DFT results

Formula	Space group	Functional	Heat of formation [eV/atom]
Pt3Sb2Se2	I2_13, no. 199	MACE-MPA-0 (machine-learned potential)	-0.3